1. gaseous W(NO), name: nitrosyltungsten: binary-encounter-Bethe (BEB) theory on Hartree-Fock orbitals with an ωB97M-V threshold (remark: not checked against measurements; Hartree-Fock's electronic state may differ from DFT's; a ground state's spin is unsure; spin-contaminated) electron-impact ionization rate coefficient (Maxwellian electrons, kT = 2 eV) 6.1e-16 m³/s, electron-impact ionization rate coefficient (Maxwellian electrons, kT = 3 eV) 3.7e-15 m³/s, electron-impact ionization rate coefficient (Maxwellian electrons, kT = 5 eV) 1.8e-14 m³/s, electron-impact ionization rate coefficient (Maxwellian electrons, kT = 10 eV) 7.4e-14 m³/s